Computed values

When the etch step (*N)2(*NH)Si(NH2) + H2O(g) → (*N)(*NH)Si(NH2)(OH) + *NH (H2O breaking the Si-N back bond (to *N)) on amorphous Si3N4 with 4.3 NH2 and 4.3 NH per nm² (at the Si that starts bonded to N at 1.71, N at 1.71, N at 1.81 and N at 1.85 Å, whose 1.85 Å bond breaks, 1.16 nm² cell) is calculated with transition-state theory on HSE06-D3(BJ)//r2SCAN+rVV10 (remark: r2SCAN+rVV10 missed its lab check on barriers; a higher saddle may lie on the way; its edge-sharing tetrahedra may be unusually reactive; one patch of a glass that a learned potential made; one site of one small amorphous model; the surface is metastable, as it has a lower form), the base-10 logarithm of the reaction rate in s⁻¹ per unoccupied site, starting from the gaseous reactant at 1 Torr and 25 °C is -15.0, the base-10 logarithm of the reaction rate in s⁻¹ per unoccupied site, starting from the gaseous reactant at 1 Torr and 250 °C is -8.0, the base-10 logarithm of the reaction rate in s⁻¹ per unoccupied site, starting from the gaseous reactant at 1 Torr and 600 °C is -4.3, the log10 of the rate constant in s⁻¹ for reaction from the adsorbed state at 25 °C is -14.7, the log10 of the rate constant in s⁻¹ for reaction from the adsorbed state at 250 °C is -3.3 and the log10 of the rate constant in s⁻¹ for reaction from the adsorbed state at 600 °C is 2.6.

We ran transition-state theory on ωB97M-V//r2SCAN+rVV10 with a CCSD(T) cluster correction on the ligand transfer O* + SO2Cl2 → O-SO2Cl* + Cl*, which hands Cl to a top Si atom (originally bonded to 4 O) on amorphous SiO2 with 1.4 free OH per nm² (1.45 nm² cell) (remark: not checked against measurements; one patch of a glass that a learned potential made; the site is in a strained three-membered ring; the surface is metastable, as it has a lower form) and found that its log10 of the rate per vacant site in s⁻¹ for barrier crossing from the gas phase, 1 Torr and 150 °C is -23.5, its log10 of the rate per vacant site in s⁻¹ for barrier crossing from the gas phase, 1 Torr and 250 °C is -18.9, its log10 of the rate per vacant site in s⁻¹ for barrier crossing from the gas phase, 1 Torr and 350 °C is -15.8, its log10 of the rate constant (s⁻¹) from the adsorbed state at 150 °C is -18.9, its log10 of the rate constant (s⁻¹) from the adsorbed state at 250 °C is -13.0 and its log10 of the rate constant (s⁻¹) from the adsorbed state at 350 °C is -8.9.

When the reaction O-H* + MoO2Cl2 → O-MoO2Cl* + HCl (first ligand exchange) on Si0.5Ge0.5(100), with OH on each dimer's Si and H on its Ge, on alternate sides of the row (1.22 nm² cell) is calculated with transition-state theory on rev-vdW-DF2//r2SCAN+rVV10 (remark: r2SCAN+rVV10 missed its lab check on barriers; one random arrangement of the alloy), the log₁₀ of the rate of crossing the barrier from the gas, per free site, in s⁻¹, at p = 1 Torr and T = 100 °C is 3.2, the log₁₀ of the rate of crossing the barrier from the gas, per free site, in s⁻¹, at p = 1 Torr and T = 200 °C is 2.6, the log₁₀ of the rate of crossing the barrier from the gas, per free site, in s⁻¹, at p = 1 Torr and T = 300 °C is 2.2, the log₁₀ of the rate of crossing the barrier from the gas, per free site, in s⁻¹, at p = 1 Torr and T = 400 °C is 1.9, the log10 of the rate constant in s⁻¹ from the adsorbed state at 100 °C is 6.6 and the log10 of the rate constant in s⁻¹ from the adsorbed state at 200 °C is 7.8.

We ran transition-state theory on r2SCAN+rVV10 on the reaction AsH3(g) → AsH2* + H* (dissociative adsorption) at neighbouring atoms of two dimers in one row (bare Ge and bare Ge) on clean Ge(001)-(2×1) (2.56 nm² cell) (remark: this method missed its lab check on barriers) and found that its log₁₀ of the rate of crossing the barrier from the gas, per free site, in s⁻¹, at p = 1 Torr and T = 500 °C is 4.6, its log10 of the rate constant in s⁻¹ from the adsorbed state at 300 °C is 9.3, its log10 of the rate constant in s⁻¹ from the adsorbed state at 400 °C is 9.8 and its log10 of the rate constant in s⁻¹ from the adsorbed state at 500 °C is 10.1.

We ran transition-state theory on rev-vdW-DF2//r2SCAN+rVV10 on the etch step (*Si)2(*SiF)SiF + HF(g) → (*Si)2SiF2 + *SiHF (HF breaking the Si-Si dimer bond) on mono-F-terminated Si(100)-(2×1) (one F bonded to each dimer atom) (1.18 nm² cell) (remark: r2SCAN+rVV10 missed its lab check on barriers) and found that its log10 of the rate per vacant site in s⁻¹ for barrier crossing from the gas phase, 1 Torr and 25 °C is -15.2, its log10 of the rate per vacant site in s⁻¹ for barrier crossing from the gas phase, 1 Torr and 250 °C is -7.3, its log10 of the rate per vacant site in s⁻¹ for barrier crossing from the gas phase, 1 Torr and 600 °C is -3.0, its log10 of the rate constant (s⁻¹) from the adsorbed state at 25 °C is -9.0 and its log10 of the rate constant (s⁻¹) from the adsorbed state at 250 °C is 0.3.

When the ligand transfer F* + BBr3 → Br* + BFBr2, which hands Br to a top Al atom (originally bonded to 3 O and 3 F) on α-Al2O3(0001) slab with a fluorinated surface holding 15.3 F per nm² (1.37 nm² cell) is calculated with transition-state theory on ωB97M-V//r2SCAN+rVV10 (remark: r2SCAN+rVV10 missed its lab check on barriers; a surface atom is also pulled from its site), the log10 of the rate per vacant site in s⁻¹ for barrier crossing from the gas phase, 1 Torr and 150 °C is -26.9, the log10 of the rate per vacant site in s⁻¹ for barrier crossing from the gas phase, 1 Torr and 250 °C is -21.6, the log10 of the rate per vacant site in s⁻¹ for barrier crossing from the gas phase, 1 Torr and 350 °C is -17.9, the log10 of the rate constant (s⁻¹) from the adsorbed state at 150 °C is -19.0, the log10 of the rate constant (s⁻¹) from the adsorbed state at 250 °C is -13.0 and the log10 of the rate constant (s⁻¹) from the adsorbed state at 350 °C is -8.9.

We ran transition-state theory on r2SCAN+rVV10 on the reaction NH3(g) → NH2* + H* (dissociative adsorption) at two neighbouring atoms of a step's edge (bare C and bare C) on otherwise H-covered 4H-SiC(0001) with bilayer steps (2.62 nm² cell) (remark: this method missed its lab check on barriers; a spin crossing wasn't calculated) and found that its log₁₀ of the rate of crossing the barrier from the gas, per free site, in s⁻¹, at p = 1 Torr and T = 1100 °C is 4.5, its log₁₀ of the rate of crossing the barrier from the gas, per free site, in s⁻¹, at p = 1 Torr and T = 1350 °C is 4.1 and its log₁₀ of the rate of crossing the barrier from the gas, per free site, in s⁻¹, at p = 1 Torr and T = 1600 °C is 3.9.

When the etch step HCl(g) → Cl (on 1 Ti) + H (on 1 O) (HCl splitting its H-Cl bond, starting over Ti and O) on fluorinated anatase TiO2(001), with 4.7 terminal F per nm² (1.28 nm² cell) is calculated with transition-state theory on HSE06-D3(BJ)//r2SCAN+rVV10 (remark: not checked against measurements), the log10 of the rate per vacant site in s⁻¹ for barrier crossing from the gas phase, 1 Torr and 25 °C is 3.0, the log10 of the rate per vacant site in s⁻¹ for barrier crossing from the gas phase, 1 Torr and 250 °C is 3.0, the log10 of the rate per vacant site in s⁻¹ for barrier crossing from the gas phase, 1 Torr and 600 °C is 3.2 and the log10 of the rate constant (s⁻¹) from the adsorbed state at 25 °C is 10.4.